{"compound": "Sc3InN4", "space_group": "I4/mmm", "method": "LDA", "electron effective mass [electron masses]": 0.27}